[r²SCAN] amorphous InGaZnO4 with a low mass density of 5.24 g cm⁻³, In atom (with a share of the trapped electrons; neighbours O at 2.16, 2.21, 2.29 and 2.62 Å; nearest metal Zn at 3.09 Å; 3.19 Å from the defect) at an O vacancy holding one H (charge -1; as H on metal; the missing O was bonded to 1 In, 1 Ga and 1 Zn; nearest metals Ga at 1.7 Å, Zn at 1.9 Å, Zn at 2.9 Å, In at 3.2 Å and In at 3.6 Å) (remark: such values missed their lab check, which had only other elements; a learned potential made the glass; it may ionize in a larger cell; metals trap two of the electrons, and in HSE06 such forms are almost never as stable as charge +1): quadrupole coupling C_Q of ¹¹⁵In = -132 MHz, field-gradient asymmetry η = 0.62